Calculated properties

crystal; space group; theory; n (HSE06); optical birefringence from the HSE06 hybrid functional
B2F7Rb; C2; HSE06, on the structure from r²SCAN+rVV10, of the electrons alone, at long wavelengths; 1.306; 0.014
RbGaO2; I-42d; HSE06, on the structure from r²SCAN, of the electrons alone, at long wavelengths; 1.711; 0.025
BeTe4Zn3; I-42m; HSE06, on the structure from r²SCAN+rVV10, of the electrons alone, at long wavelengths; 2.689; 0.008
defect chalcopyrite Al2CdTe4; -; HSE06, on the structure from r²SCAN+rVV10, of the electrons alone, at long wavelengths; 2.641; 0.005